{"formula": "Pt3WTi2", "sg": "P3m1", "case": "at a pressure of 3 GPa", "xc": "r²SCAN", "spin polarisation near the Fermi level [%]": 18.44, "largest spin moment on one atom [μB]": 0.661}
{"formula": "Ti3Fe4Si", "sg": "Im-3m", "xc": "MS2", "density of states within about 0.2 eV of the Fermi level [states/eV per atom]": 0.092}